TiTaCu (space group P4/nmm), (103) surface; r2SCAN; surface energy γ: 2.21 J/m^2
Hf5FeSb2 (space group I4/mcm), (100) surface; r2SCAN; surface energy γ: 1.27 J/m^2
(101)-oriented Fe7Ge surface (space group I4/mmm); r2SCAN; surface energy γ: 2.13 J/m^2
(10-17)-oriented Ba2CuO2Cl surface (space group R-3m); r2SCAN; surface energy γ: 0.47 J/m^2
(100)-oriented half-Heusler YNiBi surface (space group F-43m), treated as non-magnetic; r2SCAN+rVV10 (remark: may be polar); surface energy γ: 1.42 J/m^2
(11-20)-oriented MgHg8Zn7O16 surface (space group R-3m); r2SCAN; surface energy γ: 0.51 J/m^2
(010)-oriented Y12Ag5In surface (space group Immm); r2SCAN; surface energy γ: 1.12 J/m^2
(023)-oriented Zr3AlC surface (space group Cmcm); r2SCAN; surface energy γ: 1.98 J/m^2
Bi4MgO8 (space group P-1), (10-1) surface; r2SCAN; surface energy γ: 0.18 J/m^2
(201)-oriented HfNi4P2 surface (space group P42/mnm), treated as non-magnetic; r2SCAN; surface energy γ: 1.97 J/m^2
CsTlF4 (space group Pbcm), (100) surface; r2SCAN; surface energy γ: 0.29 J/m^2
ZrF4 (space group I4/mmm), (105) surface; r2SCAN+rVV10; surface energy γ: 0.32 J/m^2